Hf4GeSi (I422, no. 97) / SCAN+rVV10 / electronic density of states near the Fermi level (within about 0.4 eV): 0.418 states/eV per atom
PbBi2S4 (R-3m), sheet, 1 layer / r2SCAN+rVV10 / formation energy: -0.52 eV/atom
BiF2Cl (Cmcm, no. 63), (001) surface, 7.2 Å thick film / DFT-HSE06 / ionisation energy: 8.88 eV
kyanite (Al2SiO5), Zn atom occupying an Al lattice site (Zn_Al) (site 2 of 4), 1 out of 8 / DFT-PBEsol / energy of substitution: 6.20 eV